fluorine-modified amorphous HfO$_2$ in which 3.3 out of 6.7 OH per nm² have been substituted by F, cell area 1.20 nm²
functional: r²SCAN+rVV10
remark: a rebuilt layer, which a real surface needn't reach; one patch of a glass that a learned potential made
average Bader charge, before surface modification, on surface Hf atoms that receive 2 added F: 2.74 e
mean QTAIM (Bader) atomic charge of surface Hf in the modified surface, 2 added F attached: 2.78 e
average initial length of the Hf–O back bonds left unbroken by the modification, for surface Hf atoms that bond to 2 added F: 2.099 Å
avg. Hf-O back bond length, modified surface, intact bonds, surface Hf with 2 added F: 2.093 Å